Computed values

4H-SiC, substitutional Re on the Si site (ReSi), 4H polytype, charge 0, spin 1/2, on the hexagonal site of Si, about Cs symmetry, nucleus: Si with 4 C at 1.88 to 1.90 Å, 3.1 Å from the atom with the most spin, mean of 2 alike; r²SCAN on HSE06 geometries (remark: a mean over unlike nuclei or directions; the isotropic part lacks core polarization); Fermi-contact hyperfine coupling a for silicon-29: -47.5 MHz; anisotropic ²⁹Si hyperfine constant b (A∥ = a + 2b): -3.87 MHz
diamond cubic Si in Fd-3m, S on Si's site next to interstitial F, charge 0, spin 1/2, about Cs symmetry, nucleus: Si with 4 Si at 2.36 to 2.37 Å, 5.88 Å from the atom with the most spin, mean of 3 alike; DD-PBE0 on HSE06 geometries (remark: probably depends on the cell's size; sensitive to the k-mesh; the isotropic part lacks core polarization); Fermi-contact hyperfine coupling a for silicon-29: -19.5 MHz; anisotropic ²⁹Si hyperfine constant b (A∥ = a + 2b): -0.30 MHz